First-principles data

C (Fd-3m), perfect 60° dislocation, Burgers vector 1/2⟨110⟩, line along ⟨110⟩, glide plane (111), core structure: glide set, with a 5/7 ring and its core atoms paired along the line, dipole array with cores 12 Å apart by HSE06 on r2SCAN geometries (remark: this method missed its lab check) => highest filled level above the bulk valence band (with a bulk gap of 5.29 eV) 0.05 eV, lowest empty level above the bulk valence band (with a bulk gap of 5.29 eV) 4.30 eV